transition-state theory on rev-vdW-DF2//r2SCAN+rVV10 (no better than guessing on published processes) predicts that the initial uptake of tetrakis(dimethylamido)hafnium with no inhibitor on Si0.5Ge0.5(100)-(2×1), with one H on each dimer atom versus amorphous HfO2 with 6.7 OH per nm² (precursor at 10 Pa) (remark: this method missed its lab check on sticking probabilities; first steps on ideal surfaces, not a film's selectivity; one patch of a glass that a learned potential made; this approach missed its lab check on selectivity; uptake on H-terminated SiGe may be too low) has a log10 of the uptake rate on H-terminated SiGe over that on HfO2 (150 °C) of -3.0, a log10 of the uptake rate on H-terminated SiGe over that on HfO2 (250 °C) of -3.7 and a log10 of the uptake rate on H-terminated SiGe over that on HfO2 (350 °C) of -3.9.